Computed values

At the DFT (PBE) level, a sheet of CdHgBr4 (+3.2% uniaxial strain in its plane, at right angles to a shortest lattice vector) shows an elastic strain energy of 1.959 meV per atom and an in-plane uniaxial stress (+ tensile, − compressive) of 0.436 N/m. According to rigid-ion Morse (force field), magnesium oxide [Fm-3m] (+3% uniaxial strain along [111]) has an elastic strain energy of 7.018 meV per atom and an axial stress under uniaxial loading (tensile positive) of 7.983 GPa. At the PET-OMat-S (machine-learned potential) level, Hf2Nb2CrN5 [I4/mmm] (+1.2% biaxial strain in the (001) plane) shows an elastic strain energy of 4.650 meV per atom and an average of the two in-plane principal stresses (tension taken as positive) of 5.451 GPa. At the PBEsol+D3 level, NaLiMg2F6 [Amm2] (+1% biaxial strain in the (100) plane) shows an elastic strain energy of 0.899 meV per atom and an average of the two in-plane principal stresses (tension taken as positive) of 1.395 GPa. According to PET-MAD-S 1.6 (machine-learned potential), T1-phase sodium niobate [Cmcm] (-3% biaxial strain in the (001) plane) has an elastic strain energy of 20.26 meV per atom and an average of the two in-plane principal stresses (tension taken as positive) of -9.628 GPa. According to MACE-MPA-0 (machine-learned potential), Ta2VC3 [Immm] (+1.2% biaxial strain in the (001) plane) has an elastic strain energy of 5.735 meV per atom and an average of the two in-plane principal stresses (tension taken as positive) of 7.138 GPa. According to revPBE, wurtzite SiGe [P63mc] (+2.4% uniaxial strain along [11-20]) has an elastic strain energy of 5.462 meV per atom and an axial stress under uniaxial loading (tensile positive) of 3.212 GPa. At the PET-OMAD-S (machine-learned potential) level, SnGeO4 [Pmn21] (+2% uniaxial strain along [100]) shows an elastic strain energy of 3.988 meV per atom and an axial stress under uniaxial loading (tensile positive) of 5.885 GPa. According to Stillinger-Weber (force field), Zn5S2Se2Te [R3m] (+0.8% biaxial strain in the (10-10) plane) has an elastic strain energy of 1.249 meV per atom and an average of the two in-plane principal stresses (tension taken as positive) of 1.080 GPa. At the DFT (LDA) level, gallium(II) sulfide [R-3m] (-1% uniaxial strain along [1-100]) shows an elastic strain energy of 0.684 meV per atom and an axial stress under uniaxial loading (tensile positive) of -1.054 GPa. At the DFT (PBE) level, MgZn2O3 [Imm2] (+1.8% shear strain between [001] and [100]) shows an elastic strain energy of 0.852 meV per atom and a shear component of the stress tensor of 1.238 GPa. According to SevenNet-0 (machine-learned potential), In5AlP6 [Pm] (+0.5% biaxial strain in the (001) plane) has an elastic strain energy of 0.445 meV per atom and an average of the two in-plane principal stresses (tension taken as positive) of 0.556 GPa. According to DFT (PBE), Sc2AlGaO6 [R3] (-1.2% biaxial strain in the (0001) plane) has an elastic strain energy of 4.219 meV per atom and an average of the two in-plane principal stresses (tension taken as positive) of -5.110 GPa. According to DFT (r2SCAN), Ga2AlAsSb2 [Imm2] (-1% biaxial strain in the (001) plane) has an elastic strain energy of 1.775 meV per atom and an average of the two in-plane principal stresses (tension taken as positive) of -1.026 GPa. According to DFT (PBEsol), rutile (titanium dioxide) (+3% biaxial strain in the (110) plane) has an elastic strain energy of 32.56 meV per atom and an average of the two in-plane principal stresses (tension taken as positive) of 15.74 GPa. At the rigid-ion Morse (force field) level, Ba3ZrTi2O9 [P4/mmm] (+1% biaxial strain in the (001) plane, other dimensions held) shows an elastic strain energy of 3.149 meV per atom and an average of the two in-plane principal stresses (tension taken as positive) of 3.628 GPa. At the DFT (PBEsol) level, HfZr3O8 [Pmm2] (+2% uniaxial strain along [010], other dimensions held) shows an elastic strain energy of 4.572 meV per atom and an axial stress under uniaxial loading (tensile positive) of 7.080 GPa. According to SevenNet-0 (machine-learned potential), Co5PdNi4 [P3m1] (-1.5% biaxial strain in the (0001) plane) has an elastic strain energy of 6.391 meV per atom and an average of the two in-plane principal stresses (tension taken as positive) of -6.046 GPa. At the DFT (PBEsol) level, YScIn2N4 [Cm] (+4.5% shear strain between [001] and [010]) shows an elastic strain energy of 8.463 meV per atom and a shear component of the stress tensor of 4.766 GPa. At the DFT (r2SCAN) level, In6PAs3Sb2 [P3m1] (-2.4% biaxial strain in the (0001) plane) (remark: doubtful) shows an elastic strain energy of 9.268 meV per atom. According to PET-OMat-S (machine-learned potential), Fe3Co3Si2 [R3m] (-4.5% biaxial strain in the (0001) plane) has an elastic strain energy of 64.13 meV per atom and an average of the two in-plane principal stresses (tension taken as positive) of -21.80 GPa. According to WC, sodium metasilicate [Cmc21] (-1% biaxial strain in the (010) plane) has an elastic strain energy of 0.902 meV per atom and an average of the two in-plane principal stresses (tension taken as positive) of -1.136 GPa. According to PET-OMat-S (machine-learned potential), Sc3Al2N5 [R-3m] (+4.5% shear strain between [1-100] and [0001]) has an elastic strain energy of 8.275 meV per atom and a shear component of the stress tensor of 5.807 GPa. According to SevenNet-l3i5+D3(BJ) (machine-learned potential), wurtzite CdTe [P63mc] (+2% biaxial strain in the (11-20) plane) has an elastic strain energy of 4.518 meV per atom and an average of the two in-plane principal stresses (tension taken as positive) of 1.059 GPa.